Simulation summary

HfO2 (space group Pca21), Si on Hf's site next to Ti on Hf's site, charge -3, spin 3/2, about C1 symmetry, nucleus: O with 1 Si at 1.70 Å and 2 Hf at 2.09 to 2.23 Å, 3.18 Å from the atom with the most spin by DD-PBE0 on HSE06 geometries (remark: a state with opposed spins is lower; the ground state is unsure; the electron may be partly the host's own; the sign means little, as η is near 1) → oxygen-17 quadrupole coupling constant (QCC) 3.59 MHz